Computed values

Task: estimate the DFT-r2SCAN result for La$_{5}$Ir$_{3}$Ga$_{2}$ [No. 199].
Answer: DOS at the Fermi level (SOC included) 1.01 per eV per atom

Q: What does DFT-r2SCAN give for V4Co2Ir3 [C2/m]?
A: The DOS at the Fermi level (SOC included) is 0.82 per eV per atom and the atomisation energy per atom including spin-orbit effects is 5.54 eV per atom.